DFT results

one H2S molecule on free-standing graphene with a six-atom hole (one ring) whose 6 rim atoms are replaced by N
functional: r²SCAN+rVV10
remark: r2SCAN+rVV10 missed its lab check on the few such cases measured; assumes that the spin changes freely; the molecule can also react with the sheet
barrier to pass through the sheet from its deepest physisorption well: 1.28 eV

one H2O molecule on free-standing monolayer h-BN with a triangular nine-atom hole (six B and three N) whose 9 rim atoms each carry one H
functional: rev-vdW-DF2 on r²SCAN+rVV10 geometries
remark: r2SCAN+rVV10 missed its lab check on the few such cases measured; the top lies outside the opening, and another way may avoid it; partly strain, at r2SCAN+rVV10's lattice constant
barrier to pass through the sheet from its deepest physisorption well: 0.202 eV
overall translocation barrier relative to the in-pore binding site: 0.203 eV